Computed values

Compound  Symmetry  Theory  Percentage lattice strain Δa/a at 1% volume dilatation  Percent expansion of the c axis for 1% volume expansion
GaF3  #167  r²SCAN  0.51  -0.02